Calculated properties

TaNbN2 (P-3m1), neutral N vacancy, 36-atom cell, from the pure elements | r²SCAN+rVV10 (remark: doubtful: it includes the strain energy of another functional's geometry) | ΔEf 4.03 eV
SrGa6 (No. 123), point defect B_i (q = 0), supercell size: 28 atoms, chemical potential limit: Ga-rich | DFT (PBEsol) | ΔEf 2.97 eV
CaLa2Bi9 (P4/mmm), neutral Bi vacancy (site 1 of 4), 24-atom cell, from the pure elements | DFT (r2SCAN) | ΔEf 0.23 eV
Ba2ZrSnO6 (P4/mmm), neutral Sn interstitial, 30-atom cell, from the pure elements | MACE-MPA-0 (machine-learned potential) | ΔEf 8.03 eV
Rh3In4 (No. 166), point defect V_In (q = 0) (7-fold site), supercell size: 28 atoms, chemical potential limit: Rh-rich | DFT (r2SCAN) | ΔEf 1.92 eV
Y2ZnSb4 (No. 115), point defect V_Sb (q = 0) (site 2 of 3), 28-site supercell, all Δμ = 0 relative to the elemental phases | PET-OMAD-S (machine-learned potential) | ΔEf 0.98 eV
Zr3Co2Cu3 (No. 157), point defect V_Zr (q = 0), 24-site supercell, all Δμ = 0 relative to the elemental phases | hybrid DFT (HSE06) (remark: doubtful: it includes the strain energy of another functional's geometry) | ΔEf 3.51 eV
La3RhAl3Ge2 (No. 157), point defect Al_La (q = 0), 27-site supercell, all Δμ = 0 relative to the elemental phases | BEEF-vdW (remark: doubtful: it includes the strain energy of another functional's geometry) | ΔEf 2.09 eV
Pd7Ag6 (No. 166), point defect V_Ag (q = 0) (8-fold site), supercell size: 52 atoms, chemical potential limit: Pd-rich | TM (remark: doubtful: it includes the strain energy of another functional's geometry) | ΔEf 1.65 eV
Au5AgGa (No. 123), point defect V_Au (q = 0) (12-fold site), 28-site supercell, all Δμ = 0 relative to the elemental phases | DFT (r2SCAN) | ΔEf 0.64 eV
RbCa2Cl5 (No. 71), point defect Cu_i (q = 0), 32-site supercell, all Δμ = 0 relative to the elemental phases | DFT (PBEsol) | ΔEf 3.39 eV
HfTa2SnSe8 (No. 10), point defect V_Ta (q = 0), 36-site supercell, all Δμ = 0 relative to the elemental phases | PET-MAD-S 1.6 (machine-learned potential) (remark: doubtful: it includes the strain energy of another functional's geometry) | ΔEf 3.43 eV
ZnTiNb2O8 (No. 3), point defect V_O (q = 0) (site 2 of 4), 24-site supercell, all Δμ = 0 relative to the elemental phases | hybrid DFT (HSE06) (remark: doubtful: it includes the strain energy of another functional's geometry) | ΔEf 5.24 eV
MgSn2O5 (Cmc21), neutral O vacancy (site 4 of 5), 32-atom cell, from the pure elements | DFT (PBEsol) | ΔEf 3.80 eV
Ta3W (No. 166), point defect Ta_W (q = 0), supercell size: 32 atoms, chemical potential limit: W-rich | PET-OMat-S (machine-learned potential) | ΔEf 0.11 eV
Sn2Si6C7Ge (No. 160), point defect V_Sn (q = 0) (site 1 of 2), 48-site supercell, all Δμ = 0 relative to the elemental phases | PET-MAD-S 1.6 (machine-learned potential) | ΔEf 4.93 eV
rubidium copper trifluoride (RbCuF3) (No. 127), point defect Rb_i (q = 0), 30-site supercell, all Δμ = 0 relative to the elemental phases | hybrid DFT (HSE06) (remark: doubtful: it includes the strain energy of another functional's geometry) | ΔEf 1.51 eV
Nb2RhAl3 (No. 194), point defect V_Nb (q = 0), 36-site supercell, all Δμ = 0 relative to the elemental phases | r²SCAN+SOC | ΔEf 3.57 eV
6H-ZnS (P63mc), neutral S vacancy (site 2 of 3), 36-atom cell, Zn-rich | DFT (r2SCAN) | ΔEf 2.08 eV
Rh2AuIn (No. 123), point defect V_Au (q = 0), 32-site supercell, all Δμ = 0 relative to the elemental phases | DFT (r2SCAN) | ΔEf 1.77 eV
GaAl2N2As (No. 156), point defect V_As (q = 0) (site 1 of 2), 48-site supercell, all Δμ = 0 relative to the elemental phases | BEEF-vdW (remark: doubtful: it includes the strain energy of another functional's geometry) | ΔEf -1.51 eV
Cd3B2O6 (No. 2), point defect V_B (q = 0) (site 1 of 2), 44-site supercell, all Δμ = 0 relative to the elemental phases | MACE-MPA-0+D3(BJ) (machine-learned potential) | ΔEf 8.41 eV
Sc2VInN (P4/mmm), neutral N vacancy, 30-atom cell, from the pure elements | hybrid DFT (HSE06) (remark: doubtful: it includes the strain energy of another functional's geometry) | ΔEf 3.56 eV
PdSnSe4 (No. 12), point defect V_Se (q = 0) (next to 1 Pd and 2 Sn), 36-site supercell, all Δμ = 0 relative to the elemental phases | rVV10 | ΔEf 1.25 eV